Computed values

| crystal | functional | remark | thermodynamic energy threshold E_thr at 0 K [eV] |
|---|---|---|---|
| the gas-phase ion-pair formation e⁻ + SnMe3(iPr) → SnMe2(iPr)⁺ + CH3⁻ + e⁻ | PBE0-D3(BJ)//ωB97X-D3(BJ) | not checked against measurements | 9.13 |